Simulation summary

## TiAgIn, (11-20) slab, ≈9 Å thick, Ag → Mg substitution at the outermost Ag sites
r2SCAN results
remark: doubtful
E_vac − EF: 3.8 eV

## Pt4Ni5(100) surface in I4/mmm, #139, 11.7 Å slab
r2SCAN results
E_vac − EF: 4.7 eV